DFT results

Calculations on MgCuPI (Pmm2) with LDA (remark: doubtful: it includes the strain energy of another functional's geometry) yield an enthalpy of formation of -0.3 eV atom⁻¹.
With PBE, we obtain for CaLa5 (C2/m) a DOS near EF (about ±0.2 eV) of 1.668 states/eV per atom.
With PBEsol, we obtain for SrMgO4 (P21/c) an isotropic aggregate VS of 3.440 km/s and a Debye temperature ΘD from the average sound velocity of 501.1 K.
With MACE-MPA-0 (machine-learned potential), we obtain for Cd2SSe (Pmn21) a V/N of 28 Å^3/atom.
Calculations on a 2D slab of HfZrSnSe2S4 with optB88-vdW (remark: doubtful) yield an electron affinity χ of 5.5 eV.
Calculations on MnFeCo (I4mm) with MEAM (force field) yield a C44 of 111.4 GPa, a Poisson's ratio (Voigt–Reuss–Hill average) of 0.357, an isotropic aggregate VP of 5.606 km/s, an isotropic aggregate VS of 2.642 km/s and a Debye temperature ΘD from the average sound velocity of 390.9 K.
With PBEsol, we obtain for a substitutional aluminum impurity at the zinc site (site 1 of 3) in LaPt2Zn (P63/mmc) (1 in 6) an a-axis length of 5.562 angstrom, a lattice constant c of 16.51 angstrom, an average distance from the impurity site to the 6 nearest atoms of 2.577 angstrom and a volume change per atom of 0.186 %.
With PBEsol, we obtain for the (001) facet of Fe4Co (C2/c) (6.6 Å film) (remark: doubtful) a specific surface energy of 4.1 J/m^2.